Calculated properties

1. amorphous Ga-Zn oxide (Ga:Zn = 1:5), O atom (bonded to 4 Zn; 2.75 Å from the defect) at interstitial H (charge -1; as a hydroxyl; nearest metals Zn at 2.3 Å, Zn at 2.4 Å, Zn at 2.6 Å, Ga at 2.6 Å and Zn at 2.6 Å): LAK on r2SCAN geometries (remark: such values missed their lab check; a learned potential made the glass; metals trap two of the electrons, and in HSE06 such forms are almost never as stable as charge +1; includes a lasting rearrangement of the glass) C_Q(¹⁷O) -1.54 MHz
2. a free-standing (111) film of 5 cation layers cut from non-polar orthorhombic (Pbcn) Hf0.5Zr0.5O2, indexed on a 4.9 × 5.7 × 5.2 Å cell, Hf and Zr in alternate planes, with 2 × (O replaced by NH) on each face per 48 Å² cell: r2SCAN+rVV10 (remark: not checked against measurements; it may have no barrier to the lower form; sensitive to the arrangement of H; only metastable) unsigned vacuum potential jump ΔV_vac between opposite faces 0.13 eV
3. thermal ALD of Rh on Rh(211) from Rh(hfac)(CO)2, then H2O, doses: 10 Pa for 2 s then 100 Pa for 10 s, with 5 s purges, hfac: hexafluoroacetylacetonate: a mean-field microkinetic model on rev-vdW-DF2 (worse than guessing on published processes) (remark: this model missed its lab check; every site acts as a step edge in the model; the precursor already loosens a ligand as it lands; the model has no sink for the precursor's carbon, so any that stays limits growth; the precursor may go on decomposing, so the real window may end far lower; the film may be impure) lowest deposition temperature within the ALD window, scanned from 50 to 400 °C 125 °C
4. reaction MoH2(EtCp)2* → MoH2(cyclo[C(CHCH3)CHCHCHCH])(EtCp)* + H* on Mo(110) precovered with 9.1 H per nm², lateral cell area: 1.75 nm²: harmonic transition-state theory on r2SCAN+rVV10//rev-vdW-DF2 (remark: the same calculation in rev-vdW-DF2 missed its lab check on clean surfaces' barriers; may be too fast, as any rise to the separated fragments isn't counted) log10 of the unblocked reaction probability per gas-surface encounter at 300 °C (no blocking by the layer) 0.0